Calculated properties

We ran HSE06 on V_O near the a-La2O3/a-HfO2 interface (4.1 Å into the amorphous HfO2 from interface 2, at a site bonded to 3 Hf) (remark: one site in one model; a metastable level; the glass itself may hold the carrier; this method missed its lab check; includes rebonding) and found that its unrelaxed trap level (0 → -1, initial-state geometry) above the valence band top of amorphous La2O3 is 4.92 eV, its E(q = -1, geometry of q = 0) − E(q = -1, relaxed geometry) is 0.67 eV, its unrelaxed trap level (-1 → 0, initial-state geometry) above the valence band top of amorphous La2O3 is 3.28 eV, its E(q = 0, geometry of q = -1) − E(q = 0, relaxed geometry) is 0.97 eV and its ΔQ = (Σ mi ΔR_i²)^½ between charge states 0 and -1 is 5.0 amu^½ Å.
When V_O near the a-La2O3/a-SiO2 interface (4.6 Å into the amorphous SiO2 from interface 2, at a site bonded to 2 Si) is calculated with HSE06 (remark: one site in one model; a metastable level; this method missed its lab check; includes rebonding), the unrelaxed trap level (-2 → -1, initial-state geometry) above the valence band top of amorphous La2O3 is 2.62 eV, the E(q = -1, geometry of q = -2) − E(q = -1, relaxed geometry) is 1.81 eV and the ΔQ = (Σ mi ΔR_i²)^½ between charge states -1 and -2 is 7.5 amu^½ Å.